Computed values

1. the reaction Ru(tmm)(CO)3* → Ru(tmm)(CO)2* + CO* on Ru/Si-terminated CsCl-type RuSi(110), tmm: trimethylenemethane: harmonic transition-state theory on rev-vdW-DF2 (remark: this method missed its lab check on barriers; the saddle is mainly another motion than the bond's breaking) decadic logarithm of the forward rate coefficient in s⁻¹ at 200 °C 3.3, decadic logarithm of the forward rate coefficient in s⁻¹ at 300 °C 4.7, decadic logarithm of the forward rate coefficient in s⁻¹ at 400 °C 5.7, 300 °C reverse rate constant per site at unit coverages, log10(k/s⁻¹) -14.9, log10 of the fraction of gas-phase collisions with the surface that lead to reaction at 300 °C -8.1
2. the reaction CH3NHCH2* → CH3NHCH* + H* on Ru(0001): harmonic transition-state theory on r²SCAN+rVV10//rev-vdW-DF2 (remark: the same calculation in rev-vdW-DF2 missed its lab check on barriers) decadic logarithm of the forward rate coefficient in s⁻¹ at 200 °C 10.4, decadic logarithm of the forward rate coefficient in s⁻¹ at 300 °C 10.9, decadic logarithm of the forward rate coefficient in s⁻¹ at 400 °C 11.2, 300 °C reverse rate constant per site at unit coverages, log10(k/s⁻¹) 7.7
3. bond scission of adsorbed Ta(CH₃)₃Cl₂ that gives Ta(CH₃)₂Cl₂* and CH₃* on the Al-terminated (110) surface of Al₃Ta: harmonic transition-state theory on optB88-vdW//rev-vdW-DF2 (remark: the same calculation in rev-vdW-DF2 missed its lab check on barriers; an adsorbed state has a lower form, perhaps behind a barrier; DFT didn't follow the whole path) decadic logarithm of the forward rate coefficient in s⁻¹ at 200 °C 6.4, decadic logarithm of the forward rate coefficient in s⁻¹ at 300 °C 7.1, decadic logarithm of the forward rate coefficient in s⁻¹ at 400 °C 7.6
4. CH₃NCH(ads) → CH₃NC(ads) + H(ads) on the Rh(111) surface: harmonic transition-state theory on RPBE//rev-vdW-DF2 decadic logarithm of the forward rate coefficient in s⁻¹ at 200 °C 7.4, decadic logarithm of the forward rate coefficient in s⁻¹ at 300 °C 8.5, decadic logarithm of the forward rate coefficient in s⁻¹ at 400 °C 9.3, 300 °C reverse rate constant per site at unit coverages, log10(k/s⁻¹) 3.8